First-principles data

Calculations on InBr in Cmcm with r2SCAN+rVV10 (remark: no self-trapped carrier was found) yield a self-trapping energy of the hole polaron of 0.00 eV.